Calculated properties

| formula | symmetry | case | functional | remark | result |
|---|---|---|---|---|---|
| Si–N bond rupture upon HF attack on the silicon nitride model compound Si(NHSiH3)2(NH2)-NHSiH3 in aqueous media | - | 3 further explicit waters, etchant at 1 mol/L, associative path | ωB97M-V/SMD//B3LYP-D4 | this method missed its lab check; the change with temperature is unreliable; probably overstates the barrier, as another protonated group would leave first; ωB97M-V's Si-N barriers are far below those from measured etch rates | ΔG‡(80 °C, largest rise from reactants or any earlier minimum) 72.0 kJ/mol; log10(k_Eyring/s⁻¹) per bond at 80 °C with 1 mol/L etchant 2.2 |
| MFM capacitor at 0 V (ferroelectric: Pca21 Hf0.5Zr0.5O2 (001), both electrodes: Si-terminated CoSi2 (001)) | - | 16 cation planes thick, ordered alloy, fluorite-type CoSi2 strained to fit the film, abrupt single-domain model, polarization counted from cubic fluorite, planes counted from the interface that the polarization points away from | r2SCAN+rVV10 | not checked against measurements; the electrode is strained by up to 5.1% | Bader charge averaged over the cations in cation plane 1 2.58 e; Bader charge averaged over the cations in cation plane 2 2.67 e; Bader charge averaged over the cations in cation plane 3 2.67 e; Bader charge averaged over the cations in cation plane 4 2.67 e; Bader charge averaged over the cations in cation plane 5 2.67 e; Bader charge averaged over the cations in cation plane 6 2.67 e |
| [Au(C2H9N2)(OH)]⁺(aq) | - | linear, singlet, ligand bound by 1 amine N, protonated at amine N; ligand, in any protonation state: ethylenediamine | ωB97M-V/SMD//B3LYP-D4 with 12 explicit outer waters | - | net intrinsic atomic orbital charge of the outer-sphere water molecules 0.08 e |
| gas-phase reaction CoI2 + SiH4 → CoHI + SiH3I | - | - | ωB97M(2)//PBE0-D3(BJ) | not checked against measurements; spin-orbit coupling is treated only roughly | heat of reaction at 298 K (ΔH, negative if exothermic) 115.4 kJ/mol |
| H/Si(001)-(2×1) (fully covered apart from the reacting sites) | - | band of the Si-Si stretch of SiH2 bonded to two Si (mixed with the Si-Si stretch of SiH3 bonded to Si; motion of the slab's own bonds; one mode per cell) at the reacting site after the step Si2H6(g) → Si2H5* + H* (at the two atoms of one dimer (bare Si and bare Si)), 2.4 nm² cell | r2SCAN+rVV10 | the product may have lower forms | harmonic wavenumber 472 cm-1 |
| ZB AlN containing germanium dopants on 18.8% of cation sites and compensating cation vacancies at a site fraction of 6.25% | - | stress-free, one quasi-random Al36Ge9N48 cell | GGA-PBEsol | not checked against measurements | lattice parameter a 4.393 Å |
| β-N4Si3 | P6_3/m | point defect C(i), charge +1, spin 1/2, about C1 symmetry, nucleus: Si with 3 N at 1.71 to 1.74 Å and 1 C at 1.82 Å, 1.82 Å from the atom with the most spin | r2SCAN on HSE06 geometries | the isotropic part lacks core polarization | ²⁹Si isotropic hyperfine coupling constant 46.5 MHz; axial spin-dipolar term b of the ²⁹Si A-tensor (A∥ = a_iso + 2b) 2.68 MHz |
| O vacancy holding two H in amorphous Ga-Zn oxide (Ga:Zn = 2:1) | - | - | HISS | a learned potential made the glass; not checked against measurements | σ of the lowest single-hop E_m over sites (H transfer from metal to metal, charge 0) 0.43 eV; σ over sites of the lowest single-step E_a (2 M–H → H2, q = 0) 0.35 eV; site-to-site variation (1σ) in the lowest single-hop activation barrier for 2 metal–H → metal–H + hydroxyl with net charge 0 0.42 eV |